DFT results

Compound & Symmetry & System & Theory & Remark & Result \\
\hline
Ti$_{11}$PbAl$_4$O$_2$ & No. 6 & near pair & HSE06 & - & computed energy separation between the highest filled and lowest empty states 0.000 eV \\
SnPtO4 & Cmmm & (100) surface, 6.5 Å film & LDA & doubtful: it includes the strain energy of another functional's geometry & surface energy σ 1.59 J m⁻² \\
U2Pt2In & P4/mbm & - & PET-OMat-S (machine-learned potential) & not the ground state & enthalpy of formation -0.56 eV/atom \\
La2Pt3InGe4 & P-4m2 & neutral La-on-Pt antisite (4-fold site), 30-atom cell & r2SCAN & - & mean radial displacement of the defect's first coordination shell (positive outward) 0.213 Å; displacement d$_{max}$ of the most displaced host atom 0.234 Å \\
La$_6$CoRhC$_8$ & No. 2 & - & MACE-MPA-0 (machine-learned potential) & - & enthalpy of formation -0.35 eV/atom \\
Ta$_2$VRu$_5$ & No. 55 & - & PET-OMat-S (machine-learned potential) & - & shear modulus (VRH average) 108.8 GPa; E$_{VRH}$ 285.8 GPa; ν (Hill average) 0.313; polycrystalline longitudinal sound velocity 5.584 km s⁻¹; polycrystalline transverse sound velocity 2.913 km s⁻¹; Debye characteristic temperature from elastic data 394.7 K \\
Sc2AsS & R-3m & La substituting for Sc, 1 in 14 & HSE06 & - & density of electronic states g(E) within roughly 0.4 eV on either side of the Fermi level 0.319 states/eV per atom \\
Ti$_2$NbMo$_5$ & No. 139 & - & LDA (VWN) & - & density of electronic states g(E) within roughly 0.4 eV on either side of the Fermi level 1.038 states/eV per atom \\
InAl$_5$Te$_3$Se$_3$ & No. 8 & - & PET-OMAD-S+D3(BJ) (machine-learned potential) & - & bulk modulus K 28 GPa \\
RbCuTe$_3$(001) & No. 15 & 11.5 Å thick layer & vdW-DF3-opt2 & doubtful: it includes the strain energy of another functional's geometry & surface energy σ 0.36 J m⁻² \\
BaCaCuAl & R3m & Ni substituting for Al, 1 in 7 & HSE06 & - & substitutional energy 0.39 eV \\
Zn$_8$N$_4$HF$_3$ & No. 21 & - & PET-MAD-S 1.6 (machine-learned potential) & - & enthalpy of formation -0.70 eV/atom \\
La4Ir2Rh & C2/m & - & r2SCAN & - & shortest nearest-neighbor distance 2.809 Å \\
Ag$_3$Cd & No. 221 & - & SevenNet-l3i5 (machine-learned potential) & - & V/N 18.7 Å^3/atom \\
WRu$_2$(001) & No. 141 & 17.6 Å thick layer & PBEsol & - & computed energy band gap 0.00 eV \\
TaIrZn2 & I-4m2 & - & PET-OMat-S (machine-learned potential) & - & enthalpy of formation -0.27 eV/atom \\
Hg$_2$AsCl$_2$ & No. 12 & point defect Hg$_{Cl}^{0}$ (site 2 of 3), cell size N$_{atoms}$ = 40 & PBEsol+D3(BJ) & - & computed largest energy gap near the Fermi level 1.268 eV; computed energy separation between the highest filled and lowest empty states 0.000 eV \\
PbSe$_2$ (lead diselenide) & No. 140 & - & HSE06 & doubtful: it includes the strain energy of another functional's geometry & enthalpy of formation -0.36 eV/atom \\
In$_3$Ga$_2$AlN$_6$ & No. 146 & - & PBEsol & - & shear modulus (VRH average) 72.46 GPa; E$_{VRH}$ 188.4 GPa; elastic stiffness coefficient c$_{11}$ 253.2 GPa; elastic stiffness coefficient c$_{12}$ 107.7 GPa \\
CsRbLi2SiO4 & P-1 & - & r2SCAN & - & D$_{calc}$ 4.021 g cm⁻³; nearest-neighbor distance averaged over all atoms 1.991 Å; unit-cell parameter a 5.527 Å; unit cell dimension b 5.737 Å; lattice constant c 8.811 Å; average nearest-neighbor distance around Rb (CN = 5) 2.925 Å \\
Fe$_3$Co$_2$Pt$_3$Ni$_4$ & No. 6 & point defect Cu$_{Ni}$ (next to 4 Fe, 5 Ni and 3 Pt), substitution level 1/8 & MACE-MPA-0 (machine-learned potential) & - & substitutional energy 0.19 eV \\
CuAl3As2Se2 & P-4m2 & P substituting for As, 1 in 8 & GW (G₀W₀@r²SCAN) & - & computed largest energy gap near the Fermi level 1.539 eV; computed energy separation between the highest filled and lowest empty states 1.539 eV \\
ZrTaCo$_4$ & No. 216 & point defect Ta$_{Zr}^{0}$, 24-atom supercell, elemental reference states & MACE-MPA-0 (machine-learned potential) & - & energy of formation 0.13 eV \\
LaYCo$_2$ & No. 5 & point defect Ir$_{Co}$ (site 1 of 2), substitution level 1/14 & r2SCAN & - & substitutional energy -1.77 eV \\
NbW$_3$Mo$_2$ & No. 123 & point defect V$_{Mo}^{0}$, cell size N$_{atoms}$ = 24 & HSE06 & - & density of electronic states g(E) within roughly 0.4 eV on either side of the Fermi level 0.453 states/eV per atom \\
InAlBP$_3$(110) & No. 31 & 10.5 Å thick layer & r²SCAN+SOC & - & E$_{vac}$ − E$_{CBM}$ 4.29 eV \\
Chevrel-phase EuMo$_6$Se$_8$ & - & point defect V$_{Se}^{0}$ (3-fold site), cell size N$_{atoms}$ = 30 & HSE03 & - & net spin magnetic moment per cell 14.14 Bohr magnetons; maximum site-projected spin moment 6.939 Bohr magnetons \\
Ru$_2$AlSi & No. 123 & point defect Ir$_{Ru}$, substitution level 1/16 & HSE06 & - & substitutional energy -0.71 eV \\
InSeO3F & #2 & (0 1 0)-oriented surface, 12.4 Å slab & PBEsol & - & VBM depth below vacuum 6.98 eV \\
HfTiSe3Te & Pm & sheet, 1 layer & HISS & doubtful & computed energy band gap 0.46 eV \\
Zr$_2$AuAl$_3$ & No. 166 & point defect V$_{Au}^{0}$, 48-atom supercell, elemental reference states & PET-OMAD-S (machine-learned potential) & - & energy of formation 2.80 eV \\
MgZn$_4$O$_5$(010) & No. 71 & 6.4 Å thick layer & HSE06 & - & VBM depth below vacuum 5.81 eV \\